ScNiGa<sub>5</sub> (space group No. 123) / r2SCAN+rVV10, from the optical spectrum / conduction-electron plasma energy: 5.74 eV
YScP (space group Pnma), wavelength: 633, thickness: 10 / PBEsol, from the optical spectrum / conduction-electron plasma energy: 2.30 eV